## Ir (Fm-3m), interstitial B, most stable site, B next to 6 Ir
r2SCAN meta-GGA results
partial charge on boron from Bader analysis: 0.38 e
boron atomic volume V from Bader partitioning: 4.6 Å3

## Ru (Fm-3m), B interstitial at the (111) intrinsic stacking fault
r2SCAN (VASP) results
Bader charge on B at the most stable fault site: 0.0 e
closest boron–ruthenium contact at the energetically preferred site inside the fault: 2.004 Å
Bader charge of B far from the fault: 0.0 e
shortest nearest-neighbour distance d(B–Ru) at a site remote from the fault: 2.050 Å
defect relaxation volume away from the fault, in the bulk-like region: 8.6 Å3

## clean Si(100)-p(2×2) with buckled dimers, B atom (in BF2; bonded to 2 F, and to Si of the surface) of reacted BF3 (split into BF2 (on Si) and F (on Si)), adsorbed at an areal density of 0.85/nm²
r2SCAN on r2SCAN+rVV10 geometries results
remark: other products may be lower
Q_Bader of B (ground state): 1.13 e

## α-cristobalite SiO2(101) surface with 4.9 single silanol groups per nm², B atom (bonded to 3 Cl, and to O of the surface) of intact adsorbed BCl3, adsorbed at an areal density of 0.61/nm²
r2SCAN on r2SCAN+rVV10 geometries results
Q_Bader of B (ground state): 2.12 e
Bader atomic charge q(B) in the core-hole final state, hole charge counted: 0.85 e
adsorbate's uptake of Bader electrons in response to core ionisation (overstates the charge transfer): 0.34

## Ga1 N1, pair made of substitutional boron on the gallium site and substitutional phosphorus on the nitrogen site, charge 0, atom: B with 3 N at 1.64 to 1.65 Å and 1 P at 1.96 Å, part of the defect
r2SCAN meta-GGA results
QTAIM atomic charge of B in the ground state: 1.97 e

## monoclinic HfO2 (P21/c), boron interstitial defect, charge +1, atom: B with 2 O at 1.41 to 1.43 Å and 3 Hf at 2.45 to 2.67 Å, part of the defect
r2SCAN meta-GGA results
QTAIM atomic charge of B in the ground state: 1.10 e

## amorphous InGaZnO4 with a surface OH density of 6.9 nm⁻², B atom (bonded to 3 F, and to O of the surface) of intact adsorbed BF3, adsorbed at an areal density of 0.86/nm²
r2SCAN on r2SCAN+rVV10 geometries results
remark: one small patch, and a learned potential made the glass; the surface is metastable, as it has a lower form; partly dissociated, with a bond stretched by over 18%; a bond of the surface opens
Q_Bader of B (ground state): 2.44 e
Bader atomic charge q(B) in the core-hole final state, hole charge counted: 2.27 e
adsorbate's uptake of Bader electrons in response to core ionisation (overstates the charge transfer): 0.50

## B1 N1 (F-43m), boron–nitrogen divacancy, net charge -2 e
r2SCAN meta-GGA results
remark: the vacancy's electrons may be shared out unevenly
mean Bader charge on 3 B atoms at 2.0 Å from the defect centre: 1.75 e
mean Bader charge on 3 N atoms at 2.1 Å from the defect centre: -2.20 e
mean Bader charge on 6 B atoms at 2.6 Å from the defect centre: 2.20 e
net atomic charge from Bader analysis for one N atom 2.6 Å from the center of the defect: -2.21 e
mean Bader charge on 3 B atoms at 3.2 Å from the defect centre: 2.20 e

## C1 Si1 (P63mc), one B atom replacing Si at a (6,2) stacking fault (double Shockley type) on the (0001) plane, 4H polytype, Zhdanov notation read towards the Si face, charge state -1
r2SCAN (VASP) results
Bader charge of B at the site nearest the fault plane: 1.8 e
minimum B–C separation for the site nearest the fault plane: 1.766 Å
off-center displacement of B at the site closest to the fault plane: 0.00 Å
Bader charge of B far from the fault: 1.8 e
shortest nearest-neighbour distance d(B–C) at a site remote from the fault: 1.766 Å
B off-site displacement (far from the fault plane): 0.00 Å

## bare (110)-oriented tungsten surface, B atom (bonded to 3 Cl, and to 3 W of the surface) of intact adsorbed BCl3, adsorbed at an areal density of 0.88/nm²
r2SCAN on r2SCAN+rVV10 geometries results
remark: at best metastable, as a reacted form is lower
Q_Bader of B (ground state): 1.09 e
Bader atomic charge q(B) in the core-hole final state, hole charge counted: -0.02 e
adsorbate's uptake of Bader electrons in response to core ionisation (overstates the charge transfer): 0.88

## clean NiSi(010) (Pnma setting, b the shortest axis), B atom (in BCl2; bonded to 2 Cl, and to 2 Si of the surface) of reacted BCl3 (split into BCl2 (on Ni and Si) and Cl (on Si)), adsorbed at an areal density of 0.89/nm²
r2SCAN on r2SCAN+rVV10 geometries results
remark: the thin slab distorts; the surface is metastable, as it has a lower form; other products may be lower
Q_Bader of B (ground state): 0.53 e
Bader atomic charge q(B) in the core-hole final state, hole charge counted: -0.67 e
adsorbate's uptake of Bader electrons in response to core ionisation (overstates the charge transfer): 1.38

## Co (P63/mmc), boron interstitial defect, ferromagnetic state, most favorable site, B–Co coordination number 6
RPBE results
partial charge on boron from Bader analysis: -0.28 e
boron atomic volume V from Bader partitioning: 6.6 Å3
μ(B): 0.12 μ_B
net magnetic moment change vs. the perfect lattice: -1.8 μ_B